Simulation summary

Compound	System	Functional	Remark	Isotropic C-13 hyperfine coupling of the atom with the most spin (charge state +3) [MHz]
a Si vacancy with added 2 H near the interface of SiO2 on the polar faces of 4H-SiC	0.7 Å into the 4H-SiC from interface 1, the Si face, (0001), of 4H-SiC against SiO2	DFT-HSE06	one site in one model; the passivant doesn't stay bonded at the defect; the defect moves or rebonds away from this site; its depth differs with its charge; this method missed its lab check	96.0